compound & case & functional & remark & average formation energy per adsorbate at a coverage of 9.3 nm⁻², relative to gas-phase HF, SiH4 and H2 [eV] & average formation energy per adsorbate at a coverage of 10.1 nm⁻², relative to gas-phase HF, SiH4 and H2 [eV] \\
\hline
an adlayer of SiF on Pt(111) & 1.29 nm² cell & optB88-vdW//rev-vdW-DF2 & the surface itself rearranges; at best metastable in rev-vdW-DF2; may be far too high, as forms that rebuild the surface were set aside & -2.74 & -2.60 \\